Calculated properties

According to r2SCAN+U+rVV10, Li₅Cu₂Fe₅O₁₂ (Imm2, No. 44) (window: 150 245) (remark: with a line 93% as strong at 203 cm⁻¹) has a wavenumber of the most intense infrared band in the 150–245 cm⁻¹ region of 231 cm^-1.